Simulation summary

FeB-type hafnium monosilicide, (010) face, 5.6 Å thick film | DFT (PBE) | workfunction 3.95 eV